Simulation summary

SOGGA predicts that hexagonal Ta4SbC2As (P-6m2, No. 187) has a N(E) within ~0.2 eV of EF of 0.378 states/eV per atom.